DFT results

r2SCAN+SOC gives NaAuH$_3$ (sodium gold hydride) in P$\bar{1}$ a spin splitting of the valence band of 0.00 meV, an α (VB spin splitting) of 0.00 eV Å, a conduction-band spin splitting of 0.00 meV and a CB spin-splitting coefficient α of 0.00 eV Å.
r2SCAN+SOC gives LiSbO2 in P21/c a spin splitting of the valence band of 0.00 meV, an α (VB spin splitting) of 0.00 eV Å, a conduction-band spin splitting of 0.00 meV and a CB spin-splitting coefficient α of 0.00 eV Å.
r2SCAN+SOC predicts that C$_7$H$_8$N$_6$O$_2$S in P$\bar{1}$ has a spin splitting of the valence band of 0.00 meV, an α (VB spin splitting) of 0.00 eV Å, a conduction-band spin splitting of 0.00 meV and a CB spin-splitting coefficient α of 0.00 eV Å.
r2SCAN+SOC predicts that GeO$_2$ (germanium oxide) in Ima2 has a spin splitting of the valence band of 0.00 meV and a conduction-band spin splitting of 0.00 meV.
r2SCAN+SOC predicts that CaAcReO$_6$ (calcium actinium rhenium oxide) in P312 has a spin splitting of the valence band of 4 meV, an α (VB spin splitting) of 0.10 eV Å, a conduction-band spin splitting of 5 meV and a CB spin-splitting coefficient α of 0.10 eV Å.
r2SCAN+SOC predicts that Cs$_2$La$_2$Ti$_3$O$_{10}$ (cesium lanthanum titanium oxide) in Fmm2 has a spin splitting of the valence band of 0.00 meV and a conduction-band spin splitting of 0.00 meV.
r2SCAN+SOC gives AuPaBr6 in P-1 a spin splitting of the valence band of 0.00 meV, an α (VB spin splitting) of 0.00 eV Å, a conduction-band spin splitting of 0.00 meV and a CB spin-splitting coefficient α of 0.00 eV Å.
r2SCAN+SOC gives C$_{26}$H$_{28}$O$_4$ in P$\bar{1}$ a spin splitting of the valence band of 0.00 meV, an α (VB spin splitting) of 0.00 eV Å, a conduction-band spin splitting of 0.00 meV and a CB spin-splitting coefficient α of 0.00 eV Å.
r2SCAN+SOC predicts that La$_2$ZnZrO$_6$ (lanthanum zinc zirconium oxide) in R$\bar{3}$ has a spin splitting of the valence band of 0.00 meV, an α (VB spin splitting) of 0.00 eV Å, a conduction-band spin splitting of 0.00 meV and a CB spin-splitting coefficient α of 0.00 eV Å.
r2SCAN+SOC predicts that Cs$_2$NaVS$_4$ (cesium sodium vanadium sulfide) in P2$_1$/m has a spin splitting of the valence band of 0.00 meV, an α (VB spin splitting) of 0.00 eV Å, a conduction-band spin splitting of 0.00 meV and a CB spin-splitting coefficient α of 0.00 eV Å.
r2SCAN+SOC gives BrCl$_3$Se in Cc a spin splitting of the valence band of 6 meV, an α (VB spin splitting) of 0.11 eV Å and a conduction-band spin splitting of 9 meV.
r2SCAN+SOC gives CuNbO3 in R-3 a spin splitting of the valence band of 0.00 meV, an α (VB spin splitting) of 0.00 eV Å, a conduction-band spin splitting of 0.00 meV and a CB spin-splitting coefficient α of 0.00 eV Å.